Calculated properties

Task: estimate the r2SCAN+rVV10 result for a free-standing (100) film of 8 cation layers cut from tetragonal (P42/nmc) Hf0.5Zr0.5O2 (indexed on a 3.6 × 3.6 × 5.2 Å cell, Hf and Zr in alternate planes, with 1 × (O replaced by 2 F) on each face per 37 Å² cell) (remark: not checked against measurements; it may have no barrier to the lower form; only metastable).
Answer: cation interlayer relaxation Δd_1,2 vs. bulk (counted from the surface inward, top and bottom averaged) -17.4 %, cation interlayer relaxation Δd_2,3 vs. bulk (counted from the surface inward, top and bottom averaged) 12.6 %, cation interlayer relaxation Δd_3,4 vs. bulk (counted from the surface inward, top and bottom averaged) -6.8 % and cation interlayer relaxation Δd_4,5 vs. bulk (counted from the surface inward, top and bottom averaged) 6.2 %

Task: estimate the r2SCAN+rVV10 result for an m-ZrO₂ (011) slab in vacuum (P21/c, 8 cation layers) (with 2 H2O taken up on each face per 38 Å² cell) (remark: not checked against measurements).
Answer: cation interlayer relaxation Δd_1,2 vs. bulk (counted from the surface inward, top and bottom averaged) 0.9 %, cation interlayer relaxation Δd_2,3 vs. bulk (counted from the surface inward, top and bottom averaged) -0.9 %, cation interlayer relaxation Δd_3,4 vs. bulk (counted from the surface inward, top and bottom averaged) 1.6 % and cation interlayer relaxation Δd_4,5 vs. bulk (counted from the surface inward, top and bottom averaged) -0.2 %

Q: What does r2SCAN+rVV10 give for an isolated slab with 8 metal-atom layers built from bulk ferroelectric Pca21 HfO₂ in the (101) orientation (polar axis c, with 2 × (OH⁻ added on the positive face and H⁺ added on the negative face) per 36 Å² cell) (remark: not checked against measurements)?
A: The relaxation of the metal-layer spacing d_1,2 compared with the bulk crystal (first layer on the positive side of the polarization) is -6.8 %, the relaxation of the metal-layer spacing d_2,3 compared with the bulk crystal (first layer on the positive side of the polarization) is 4.3 %, the relaxation of the metal-layer spacing d_3,4 compared with the bulk crystal (first layer on the positive side of the polarization) is -6.5 %, the relaxation of the metal-layer spacing d_4,5 compared with the bulk crystal (first layer on the positive side of the polarization) is 2.1 %, the relaxation of the metal-layer spacing d_5,6 compared with the bulk crystal (first layer on the positive side of the polarization) is -6.5 % and the relaxation of the metal-layer spacing d_6,7 compared with the bulk crystal (first layer on the positive side of the polarization) is 4.3 %.